First-principles data

The (105) surface of ThCr2Si2-type SrCo2Si2 (I4/mmm) (no spin) was studied in r²SCAN, where its surface energy equals 1.40 J/m2.

the Ag1 Se1 (10$\bar{1}$3) surface (P6$_3$mc, #186) was studied in r²SCAN, where its surface energy equals 0.08 J/m2.